DFT-r2SCAN gives K₂O (P2₁/c) a magnetic moment per atom of 0.00 μ_B/atom.